First-principles data

formula	case	functional	remark	result
amorphous zirconium-aluminum-oxygen (18.2 at.% Zr, 18.2 at.% Al and 63.6 at.% O)	interstitial Ag (Agᵢ), mean of the individual site values	HSE06	this method failed its lab check; a learned potential made the glass	U_eff = E(q+1) + E(q−1) − 2E(q) at q = +1 3.63 eV; U_eff = E(q+1) + E(q−1) − 2E(q) at q = 0 -0.48 eV
amorphous indium-oxygen (40 at.% In and 60 at.% O)	interstitial Ag (Agᵢ), mean of the individual site values	HSE06	this method failed its lab check; a learned potential made the glass; only 2 of 6 sites gave a value	U_eff = E(q+1) + E(q−1) − 2E(q) at q = +2 0.14 eV
amorphous tantalum-oxygen (28.6 at.% Ta and 71.4 at.% O)	substitutional Ag impurity at the Ta site (Ag_Ta), mean of the individual site values	HSE06	this method failed its lab check; a learned potential made the glass; only 3 of 6 sites gave a value	U_eff = E(q+1) + E(q−1) − 2E(q) at q = -3 0.45 eV
amorphous hafnium-silicon-nitrogen-oxygen (18.2 at.% Hf, 18.2 at.% Si, 18.2 at.% N and 45.5 at.% O)	substitutional Ru impurity at the Hf site (Ru_Hf), mean of the individual site values	HSE06	this method failed its lab check in oxides; a learned potential made the glass	U_eff = E(q+1) + E(q−1) − 2E(q) at q = 0 1.05 eV; U_eff = E(q+1) + E(q−1) − 2E(q) at q = -1 1.14 eV
amorphous Si4O5N2	Si on O's site, mean over sites	HSE06	this method failed its lab check in oxides; a learned potential made the glass; HSE06 spreads holes too much in silica	U_eff = E(q+1) + E(q−1) − 2E(q) at q = +1 0.42 eV; U_eff = E(q+1) + E(q−1) − 2E(q) at q = 0 1.97 eV; U_eff = E(q+1) + E(q−1) − 2E(q) at q = -1 1.02 eV
amorphous hafnium-silicon-oxygen (16.7 at.% Hf, 16.7 at.% Si and 66.7 at.% O)	interstitial Ag (Agᵢ), mean of the individual site values	HSE06	this method failed its lab check; a learned potential made the glass; only 1 of 6 sites gave a value	U_eff = E(q+1) + E(q−1) − 2E(q) at q = +2 1.36 eV
amorphous Al3O3N	interstitial Ag, mean over sites	HSE06	this method failed its lab check in oxides; a learned potential made the glass	U_eff = E(q+1) + E(q−1) − 2E(q) at q = 0 -0.32 eV
amorphous tin-oxygen (33.3 at.% Sn and 66.7 at.% O)	substitutional Mn impurity at the Sn site (Mn_Sn), mean of the individual site values	HSE06	this method failed its lab check; a learned potential made the glass	U_eff = E(q+1) + E(q−1) − 2E(q) at q = -1 1.39 eV